orthorhombic Nb4N3 (Fmmm, No. 69) by HSEsol => mean atomic volume 11.5 Å^3/atom
monoclinic ordered PtS1.5Se0.5 (Cm, No. 8) by HSE06+D3 => mean atomic volume 19.1 Å^3/atom